DFT results

AuAlSe2 (space group R3m) | SevenNet-0 (machine-learned potential) | elastic constant C44 3.86 GPa | Poisson's ratio (Hill average) 0.392 | longitudinal speed of sound in a polycrystal 2.656 km/s | transverse speed of sound in a polycrystal 1.119 km/s | elastic Debye temperature 126.0 K
Rh5AgP (space group P4/mmm) | PET-OMat-S (machine-learned potential) | elastic constant C44 69.80 GPa | Poisson's ratio (Hill average) 0.326 | longitudinal speed of sound in a polycrystal 5.340 km/s | transverse speed of sound in a polycrystal 2.715 km/s | elastic Debye temperature 370.3 K
MgSnH6 (space group P312) | PET-MAD-S 1.6 (machine-learned potential) | elastic constant C44 34.09 GPa | Poisson's ratio (Hill average) 0.181 | longitudinal speed of sound in a polycrystal 4.872 km/s | transverse speed of sound in a polycrystal 3.041 km/s | elastic Debye temperature 448.9 K
Mg4Sb2N (space group I4/mmm) | PET-OMat-S (machine-learned potential) | elastic constant C44 27.46 GPa | Poisson's ratio (Hill average) 0.296 | longitudinal speed of sound in a polycrystal 4.982 km/s | transverse speed of sound in a polycrystal 2.682 km/s | elastic Debye temperature 329.6 K
Zn4SSeTe2 (space group I-42m) | Stillinger-Weber (force field) | elastic constant C44 37.47 GPa | Poisson's ratio (Hill average) 0.324 | longitudinal speed of sound in a polycrystal 4.909 km/s | transverse speed of sound in a polycrystal 2.507 km/s | elastic Debye temperature 286.3 K
RuSi2 (space group P4/mmm) | MACE-MPA-0 (machine-learned potential) | elastic constant C44 72.64 GPa | Poisson's ratio (Hill average) 0.298 | longitudinal speed of sound in a polycrystal 7.311 km/s | transverse speed of sound in a polycrystal 3.919 km/s | elastic Debye temperature 538.3 K
SrTaBiO6 (space group P312) | MACE-MPA-0 (machine-learned potential) | elastic constant C44 29.14 GPa | Poisson's ratio (Hill average) 0.303 | longitudinal speed of sound in a polycrystal 4.309 km/s | transverse speed of sound in a polycrystal 2.292 km/s | elastic Debye temperature 303.2 K
PtCu6 (space group R-3), on the lattice of NiCu6 | PET-OMat-S (machine-learned potential) | elastic constant C44 52.61 GPa | Poisson's ratio (Hill average) 0.370 | longitudinal speed of sound in a polycrystal 5.081 km/s | transverse speed of sound in a polycrystal 2.305 km/s | elastic Debye temperature 341.7 K
Pb3Nb2ZrO9 (space group P-3m1) | MACE-MPA-0 (machine-learned potential) | elastic constant C44 56.59 GPa | Poisson's ratio (Hill average) 0.356 | longitudinal speed of sound in a polycrystal 5.151 km/s | transverse speed of sound in a polycrystal 2.438 km/s | elastic Debye temperature 336.9 K
HfNi6Ge6 (space group P6/mmm) | PET-OMat-S (machine-learned potential) | elastic constant C44 54.94 GPa | Poisson's ratio (Hill average) 0.324 | longitudinal speed of sound in a polycrystal 4.939 km/s | transverse speed of sound in a polycrystal 2.521 km/s | elastic Debye temperature 352.7 K
Cs2AgAuTe2 (space group P-6m2) | WC | elastic constant C44 13.74 GPa | Poisson's ratio (Hill average) 0.278 | longitudinal speed of sound in a polycrystal 2.813 km/s | transverse speed of sound in a polycrystal 1.560 km/s | elastic Debye temperature 156.5 K
Mn7Fe (space group I4/mmm) | SevenNet-0 (machine-learned potential) | elastic constant C44 114.2 GPa | Poisson's ratio (Hill average) 0.395
CrReO6 (space group P4/mmm) | CHGNet 0.3.0 (machine-learned potential) | elastic constant C44 42.18 GPa | Poisson's ratio (Hill average) 0.278 | longitudinal speed of sound in a polycrystal 7.044 km/s | transverse speed of sound in a polycrystal 3.908 km/s | elastic Debye temperature 548.3 K
ZrMn6GaSi5 (space group P-6m2) | GGA-PBEsol | elastic constant C44 120.0 GPa | largest spin moment on one atom 1.622 μB | Poisson's ratio (Hill average) 0.208 | longitudinal speed of sound in a polycrystal 7.237 km/s | transverse speed of sound in a polycrystal 4.396 km/s | elastic Debye temperature 620.7 K
BeTiIrAl (space group F-43m) | HSE | elastic constant C44 146.7 GPa | Poisson's ratio (Hill average) 0.316 | longitudinal speed of sound in a polycrystal 5.939 km/s | transverse speed of sound in a polycrystal 3.081 km/s | elastic Debye temperature 435.0 K
CaFePdSi2 (space group I-4m2) | PET-OMat-S (machine-learned potential) | elastic constant C44 68.12 GPa | Poisson's ratio (Hill average) 0.245 | longitudinal speed of sound in a polycrystal 6.035 km/s | transverse speed of sound in a polycrystal 3.505 km/s | elastic Debye temperature 456.0 K
Ru2Co2Ag (space group I4mm), on the lattice of Ru2Co2Cu | r²SCAN (remark: doubtful) | elastic constant C44 175.6 GPa | Poisson's ratio (Hill average) 0.328 | longitudinal speed of sound in a polycrystal 6.204 km/s | transverse speed of sound in a polycrystal 3.138 km/s | elastic Debye temperature 455.3 K
Pd7In (space group I4/mmm) | MACE-MPA-0 (machine-learned potential) | elastic constant C44 73.83 GPa | Poisson's ratio (Hill average) 0.352 | longitudinal speed of sound in a polycrystal 4.248 km/s | transverse speed of sound in a polycrystal 2.028 km/s | elastic Debye temperature 269.4 K
HfZrIr2Co2In2 (space group P-4m2) | SevenNet-0 (machine-learned potential) | elastic constant C44 48.44 GPa | Poisson's ratio (Hill average) 0.432 | longitudinal speed of sound in a polycrystal 4.070 km/s | transverse speed of sound in a polycrystal 1.412 km/s | elastic Debye temperature 187.3 K
CaMnCl6 (space group R-3) | HSE | elastic constant C44 18.86 GPa | largest spin moment on one atom 3.301 μB | Poisson's ratio (Hill average) 0.249 | longitudinal speed of sound in a polycrystal 3.854 km/s | transverse speed of sound in a polycrystal 2.227 km/s | elastic Debye temperature 252.9 K
FePd3 (space group I4/mmm) | MACE-MPA-0 (machine-learned potential) | elastic constant C44 101.6 GPa | Poisson's ratio (Hill average) 0.329 | longitudinal speed of sound in a polycrystal 4.941 km/s | transverse speed of sound in a polycrystal 2.496 km/s | elastic Debye temperature 339.7 K
Al3CoNi (space group P3m1) | EAM (force field) | elastic constant C44 23.25 GPa | Poisson's ratio (Hill average) 0.402 | longitudinal speed of sound in a polycrystal 5.142 km/s | transverse speed of sound in a polycrystal 2.082 km/s | elastic Debye temperature 280.8 K
Ti2CoZn (space group P4/mmm) | PET-OMat-S (machine-learned potential) | elastic constant C44 35.02 GPa | Poisson's ratio (Hill average) 0.382 | longitudinal speed of sound in a polycrystal 5.307 km/s | transverse speed of sound in a polycrystal 2.319 km/s | elastic Debye temperature 320.8 K
CoAu3Sn4 (space group P-3m1) | MACE-MPA-0 (machine-learned potential) | elastic constant C44 27.11 GPa | Poisson's ratio (Hill average) 0.366 | longitudinal speed of sound in a polycrystal 3.249 km/s | transverse speed of sound in a polycrystal 1.495 km/s | elastic Debye temperature 179.5 K